AuGa2InLa [#44] by r2SCAN meta-GGA -> density 8.844 g/cm³, mean distance to the nearest neighbour 2.724 Å, lattice constant a 4.379 Å, lattice constant b 4.498 Å, lattice constant c 11.25 Å, mean distance from the Au site to its 5 nearest neighbours 2.637 Å
AlPd2SrZn [#119] by r2SCAN meta-GGA -> density 6.528 g/cm³, mean distance to the nearest neighbour 2.690 Å, mean distance from the Zn site to its 4 nearest neighbours 2.539 Å
BiGe2SbTe5 [#1] by r2SCAN meta-GGA -> density 6.256 g/cm³, mean distance to the nearest neighbour 2.820 Å, lattice constant a 7.474 Å, lattice constant b 7.503 Å, lattice constant c 11.63 Å, mean distance from the Ge site to its 6 nearest neighbours 3.083 Å
Cu10Ni5Ti [#65] by r2SCAN meta-GGA -> density 8.899 g/cm³, mean distance to the nearest neighbour 2.449 Å, lattice constant a 7.125 Å, lattice constant b 10.00 Å, lattice constant c 5.115 Å, mean distance from the Ti site to its 12 nearest neighbours 2.558 Å
LiVTe2 [P3m1] by r2SCAN meta-GGA -> density 5.889 g/cm³, mean distance to the nearest neighbour 2.732 Å
K3MgO12Sb3Zn2 [#5] by DFT (PBEsol) -> density 3.470 g/cm³, mean distance to the nearest neighbour 2.018 Å, lattice constant a 18.27 Å, lattice constant b 7.919 Å, lattice constant c 5.785 Å, β of the conventional cell 108.4 °
Al2InNP2 [#156] by r2SCAN meta-GGA -> density 3.666 g/cm³, mean distance to the nearest neighbour 2.214 Å, lattice constant a 3.706 Å, lattice constant c 18.64 Å, mean distance from the P site to its 4 nearest neighbours 2.376 Å
Sb2Te3 [#42] by r2SCAN+D3(BJ) -> density 6.207 g/cm³, mean distance to the nearest neighbour 3.027 Å, lattice constant a 4.269 Å, lattice constant b 21.46 Å, lattice constant c 7.315 Å, mean distance from the Sb site to its 6 nearest neighbours 3.090 Å [experiment: Sb2Te3 (R-3m): density 6.52 g/cm³]
Ag3Br8Cu [#166] by r2SCAN meta-GGA -> density 5.568 g/cm³, mean distance to the nearest neighbour 2.596 Å, lattice constant a 9.452 Å, lattice constant c 11.87 Å, mean distance from the Br site to its first shell of neighbours 2.645 Å
Nb3Co2RuSi3 [P3m1] by r2SCAN meta-GGA -> density 6.843 g/cm³, mean distance to the nearest neighbour 2.443 Å, lattice constant a 3.934 Å, lattice constant c 10.54 Å, mean distance from the Ru site to its 8 nearest neighbours 2.517 Å
Fe2NiZr3 [#139] by DFT (PBEsol) -> density 7.944 g/cm³, mean distance to the nearest neighbour 2.705 Å, lattice constant a 4.423 Å, lattice constant c 18.98 Å, mean distance from the Zr site to its 8 nearest neighbours 2.719 Å
LaNa2Se4Y [#10] by DFT (PBEsol) -> density 4.648 g/cm³, mean distance to the nearest neighbour 2.919 Å, lattice constant a 7.285 Å, lattice constant b 4.207 Å, lattice constant c 7.290 Å, β of the conventional cell 109.5 °
CaTi2O5 [P-1] by r2SCAN meta-GGA -> density 3.617 g/cm³, mean distance to the nearest neighbour 1.898 Å, lattice constant a 5.459 Å, lattice constant b 5.796 Å, lattice constant c 7.165 Å, mean distance from the Ti site to its first shell of neighbours 1.908 Å
NaIn3Sb2Te2 [P-4m2] by DFT (PBEsol) -> density 4.942 g/cm³, mean distance to the nearest neighbour 2.845 Å, lattice constant a 4.580 Å, lattice constant c 13.87 Å, mean distance from the Na site to its 4 nearest neighbours 3.056 Å
IrSn2 [#225], -0.8% biaxial strain in the (001) plane by r2SCAN meta-GGA -> density 11.09 g/cm³, mean distance to the nearest neighbour 2.754 Å, shortest distance from Ir to its first shell of neighbours 2.754 Å, longest distance from Ir to its first shell of neighbours 2.754 Å, strain normal to the (001) plane 0.940 %
CrHf4N6Nb [#38] by r2SCAN meta-GGA (remark: doubtful: two programs disagree under PBEsol) -> density 11.59 g/cm³, mean distance to the nearest neighbour 2.179 Å, lattice constant a 5.421 Å, lattice constant b 9.207 Å, lattice constant c 5.416 Å, mean distance from the Cr site to its 6 nearest neighbours 2.283 Å
Ba2CoLaO6 [#225] by r2SCAN meta-GGA -> density 6.448 g/cm³, mean distance to the nearest neighbour 2.129 Å, lattice constant a 8.366 Å, mean distance from the Co site to its 6 nearest neighbours 1.862 Å
Fe6InSn [#123] by DFT (PBEsol) -> density 9.062 g/cm³, mean distance to the nearest neighbour 2.564 Å, lattice constant a 4.197 Å, lattice constant c 5.916 Å, mean distance from the In site to its 8 nearest neighbours 2.575 Å
CdSn4Te5 [#79] by DFT (PBEsol) -> density 6.788 g/cm³, mean distance to the nearest neighbour 3.061 Å, lattice constant a 9.815 Å, lattice constant c 6.222 Å, mean distance from the Cd site to its 6 nearest neighbours 3.056 Å
1T-Te2V, spins alternating (10-10) planes by rev-vdW-DF2 -> density 6.849 g/cm³, mean distance to the nearest neighbour 2.693 Å
Al2AsGa3P4 [#160] by r2SCAN meta-GGA -> density 3.685 g/cm³, mean distance to the nearest neighbour 2.372 Å, lattice constant a 3.891 Å, lattice constant c 47.63 Å, mean distance from the Ga site to its 4 nearest neighbours 2.389 Å
Co4Hf2MgZn [#38] by DFT (PBEsol) -> density 10.52 g/cm³, mean distance to the nearest neighbour 2.545 Å, lattice constant a 4.272 Å, lattice constant b 5.926 Å, lattice constant c 8.515 Å, mean distance from the Hf site to its 14 nearest neighbours 2.780 Å
CoCu4In [#6] by DFT (PBEsol) -> density 9.307 g/cm³, mean distance to the nearest neighbour 2.499 Å, lattice constant a 4.391 Å, lattice constant b 2.770 Å, lattice constant c 6.306 Å, β of the conventional cell 95.48 °
Al3MoRu2 [#123] by r2SCAN meta-GGA -> density 7.550 g/cm³, mean distance to the nearest neighbour 2.571 Å, lattice constant a 2.959 Å, lattice constant c 9.522 Å, mean distance from the Al site to its 8 nearest neighbours 2.631 Å
AgIMg2O6 [#146], R3 order with 88% unlike pairs by r2SCAN meta-GGA -> density 5.453 g/cm³, mean distance to the nearest neighbour 1.962 Å, lattice constant a 5.268 Å, lattice constant c 28.85 Å
Ag2AlHgSc4 [#166] by r2SCAN meta-GGA -> density 6.380 g/cm³, mean distance to the nearest neighbour 2.915 Å, lattice constant a 4.853 Å, lattice constant c 23.85 Å, mean distance from the Hg site to its 8 nearest neighbours 2.972 Å
Co2In2PdPt [#156] by r2SCAN meta-GGA -> density 11.36 g/cm³, mean distance to the nearest neighbour 2.664 Å, lattice constant a 4.471 Å, lattice constant c 5.483 Å, mean distance from the In site to its first shell of neighbours 2.696 Å
Fe4Ga3Ge [R3] by DFT (PBEsol) -> density 8.403 g/cm³, mean distance to the nearest neighbour 2.366 Å, lattice constant a 6.605 Å, lattice constant c 7.928 Å, mean distance from the Fe site to its 13 nearest neighbours 2.655 Å
AuAlGeSe4 [I-4] by HSE06 hybrid DFT -> density 5.798 g/cm³, mean distance to the nearest neighbour 2.419 Å, lattice constant a 5.748 Å, lattice constant c 10.62 Å, mean distance from the Ge site to its 4 nearest neighbours 2.381 Å
Ga2RuIr [Fm-3m] by r2SCAN meta-GGA -> density 13.22 g/cm³, mean distance to the nearest neighbour 2.604 Å, lattice constant a 6.013 Å, mean distance from the Ga site to its 8 nearest neighbours 2.604 Å
Al2PtRu [#123] by r2SCAN meta-GGA -> density 10.69 g/cm³, mean distance to the nearest neighbour 2.606 Å, lattice constant a 4.177 Å, lattice constant c 3.118 Å, mean distance from the Ru site to its 12 nearest neighbours 2.722 Å
AlNi2Sc3 [#123] by r2SCAN meta-GGA -> density 4.570 g/cm³, mean distance to the nearest neighbour 2.751 Å, lattice constant a 3.183 Å, lattice constant c 10.01 Å, mean distance from the Al site to its 14 nearest neighbours 3.087 Å